Measurements on TlCl (Pm-3m) find a zone-centre TO phonon of 63 cm⁻¹ (infrared reflectivity oscillator fit). Calculations on TlCl [Pm3̄m] with PBE0 yield a TO phonon at Γ of 27.3 cm⁻¹.

Calculations on WAg₂O₄ [Pnn2] with DFT-HSE06 (remark: the highest polar mode's) yield a TO phonon at Γ of 916 cm⁻¹.

When BAs (F-43m) is measured, the zone-centre TO phonon is 695 cm⁻¹ (zinc blende, Raman scattering). With PET-MAD, harmonic, on a structure that the potential relaxed and DFT didn't, we obtain for cubic BAs [F4̄3m] a TO phonon at Γ of 676 cm⁻¹.

Calculations on rock-salt CrN with HSEsol yield a TO phonon at Γ of 433 cm⁻¹.